Simulation summary

| Compound | Symmetry | Case | Method | Remark | Result |
|---|---|---|---|---|---|
| BaGe2Sn3 | No. 191 | - | HSE06 hybrid DFT | doubtful: the k-mesh, or the interpolation on it, may be too coarse | near-Fermi-level density of states (DOS, window half-width ≈ 0.2 eV) 0.509 states/eV per atom |
| FeSi2 (iron disilicide) | No. 123 | -1% uniaxial strain along [001] | HSE06 hybrid DFT | - | near-Fermi-level density of states (DOS, window half-width ≈ 0.2 eV) 0.321 states/eV per atom; ⟨v_F⟩ 3.123 10⁵ m/s; strain energy 1.927 meV per atom; tension-positive uniaxial stress -4.919 GPa |
| GeSbTe3 | No. 160 | -2.4% uniaxial strain along [1-100] | HSE06 hybrid DFT | - | near-Fermi-level density of states (DOS, window half-width ≈ 0.2 eV) 0.464 states/eV per atom |
| ZnCu4S4Te | No. 82 | - | vdW-DF-cx | - | near-Fermi-level density of states (DOS, window half-width ≈ 0.2 eV) 0.672 states/eV per atom |
| FeCo2In4 | I4/mmm | - | PBEsol+SOC | doubtful | near-Fermi-level density of states (DOS, window half-width ≈ 0.2 eV) 0.515 states/eV per atom; largest local spin magnetic moment μ_spin 1.609 μ_B; maximum on-site orbital magnetic moment (absolute value) 0.072 μ_B |
| zirconium titanium carbide ZrTi3C4 | No. 139 | - | GAM | - | near-Fermi-level density of states (DOS, window half-width ≈ 0.2 eV) 0.159 states/eV per atom |
| tin vanadium germanide SnVGe2 | No. 26 | - | DFT (PBEsol) | doubtful | near-Fermi-level density of states (DOS, window half-width ≈ 0.2 eV) 0.738 states/eV per atom |
| cobalt platinum nitride Co3PtN | No. 221 | -2% biaxial strain in the (001) plane | DFT-LDA | - | near-Fermi-level density of states (DOS, window half-width ≈ 0.2 eV) 1.069 states/eV per atom; spin polarization near the Fermi level -63.89 %; largest local spin magnetic moment μ_spin 1.479 μ_B |
| zirconium gallium nitride Zr2GaN | No. 166 | on the lattice of Ti2GaN | DFT (PBEsol) | - | near-Fermi-level density of states (DOS, window half-width ≈ 0.2 eV) 0.271 states/eV per atom; ⟨v_F⟩ 5.732 10⁵ m/s; polarization-averaged intraband plasma energy 4.643 eV; in-plane Drude plasma frequency 4.739 eV; ω_p ∥ c 4.443 eV; ρ × λ (directional average) 14.73 10⁻¹⁶ Ω m² |
| HfTiV4 | F-43m | - | r2SCAN meta-GGA | - | near-Fermi-level density of states (DOS, window half-width ≈ 0.2 eV) 2.489 states/eV per atom |
| B20 nickel monosilicide | - | +2.4% uniaxial strain along [001] | r2SCAN meta-GGA | - | near-Fermi-level density of states (DOS, window half-width ≈ 0.2 eV) 0.294 states/eV per atom; strain energy 1.657 meV per atom; tension-positive uniaxial stress 1.735 GPa |
| zirconium aluminum silicide Zr2AlSi2 | No. 15 | - | DFT-LDA | - | near-Fermi-level density of states (DOS, window half-width ≈ 0.2 eV) 0.467 states/eV per atom |